Simulation summary

| Compound | System | Theory | Remark | Barrier along the proposed path, relative to the gas-phase reactant [eV] |
|---|---|---|---|---|
| SiFI3* dissociation to SiFI2* and I* on C54-phase TiSi2(131) with mixed Si/Ti termination (indexed with a < b < c) | - | optB88-vdW//rev-vdW-DF2 | the same calculation in rev-vdW-DF2 missed its lab check; it probably has a faster way to split; no saddle, as the path falls straight to the products; the top lies below the separated reactants or products | -2.74 |
| reaction AlH3(N(CH3)3)* → AlH2(N(CH3)3)* + H* on Al-terminated γ-TiAl(110) precovered with 6.6 I per nm² | surface cell area 1.37 nm² | r²SCAN+rVV10//rev-vdW-DF2 | the same calculation in rev-vdW-DF2 missed its lab check on clean surfaces' barriers; the surface itself rearranges; the layer rearranges into a higher form than its reference, and a lower one may exist; may include a further rebuilding of the surface; any barrier to entering the layer is left out; no saddle was found on the path; the slab's lower magnetic state isn't used | -1.28 |
| the reaction SiH3CH3* → SiH2CH3* + H* on Si-terminated Mo3Si(110) precovered with 17.7 Mo per nm² | 1.35 nm² cell | r²SCAN+rVV10//rev-vdW-DF2 | the same calculation in rev-vdW-DF2 missed its lab check on clean surfaces' barriers; no saddle, as the path falls straight to the products; a reactant or product has no intact minimum; further bonds break past the saddle | -1.50 |